Simulation summary

crystal, space group, case, method, remark, result
CrAl2, I41/amd, -, r2SCAN meta-GGA, -, energy of formation -0.1 eV per atom
Ga4Al2P3Sb3, P3m1, -, r2SCAN meta-GGA, -, lattice constant a 4.104 Å; lattice constant c 20.20 Å
La4NS3Cl3, P63mc, "Ge substituting for N, 1 in 4", DFT-LDA, doubtful: it includes the strain energy of another functional's geometry, substitution energy 6.9 eV
PtNi3, R-3m, "(11-20) surface, 7.8 Å film", HSE06 hybrid DFT, -, net moment 0.8 μB per atom